Computed values

a-SiO₂ with 4.1 OH/nm², reaction O-H* + O-Mn(iPr-amd)* → (O)2Mn* + HiPr-amd (later ligand exchange; following O-H* + Mn(iPr-amd)2 → O-Mn(iPr-amd)* + HiPr-amd; the grafted Mn is bonded to one O and one OH of the surface; iPr-amd = N,N'-diisopropylacetamidinato), periodic surface cell, 1.45 nm²; r²SCAN+rVV10 (remark: one patch of a glass that a learned potential made); d(H–N) at the TS (bond formed) 1.42 Å; R(O-H) in the transition-state geometry, bond broken 1.12 Å; transition-state interatomic distance of the Mn–N bond broken in the reaction, smaller of two values 2.04 Å; TS bond length of the longer of the two Mn–N bonds that are cleaved 2.27 Å; lower bound on the imaginary mode frequency at the first-order saddle point 562 cm^-1
hydroxylated α-Al₂O₃(0001) with 15.3 bridging OH/nm², reaction O-H* + Fe(iPr-amd)2 → O-Fe(iPr-amd)* + HiPr-amd (first ligand exchange; iPr-amd = N,N'-diisopropylacetamidinato), periodic surface cell, 1.37 nm²; r²SCAN+rVV10 (remark: crowded by its periodic images); d(H–N) at the TS (bond formed) 1.33 Å; d(Fe–O) at the TS (bond formed) 2.20 Å; R(O-H) in the transition-state geometry, bond broken 1.23 Å; transition-state interatomic distance of the Fe–N bond broken in the reaction, smaller of two values 2.04 Å; TS bond length of the longer of the two Fe–N bonds that are cleaved 2.87 Å; lower bound on the imaginary mode frequency at the first-order saddle point 1086 cm^-1